Ti4GaSn [P-6m2, #187], (11-20) facet, film thickness 9.2 Å / r2SCAN meta-GGA / E_vac − EF 4.42 eV
Cs2TaBr6 [P-3m1, #164], (0001) facet, film thickness 18.8 Å / DFT-LDA / E_vac − EF 3.75 eV
ZrCd [P4/nmm, #129], (110) facet, film thickness 4.3 Å / DFT (PBEsol) / E_vac − EF 3.82 eV
Ir4CoAl5 [P4/mmm], (110) surface, 4.2 Å film / BEEF-vdW / E_vac − EF 5.06 eV